Calculated properties

compound	symmetry	method	spin-splitting energy ΔE (VB) [meV]	α (VB spin splitting) [eV Å]	spin-orbit-induced spin splitting in the conduction band [meV]	conduction-band spin-splitting coefficient α [eV Å]
ZnGa2Te2Se2	P1	r2SCAN + spin-orbit coupling	6	0.23	0.00	0.28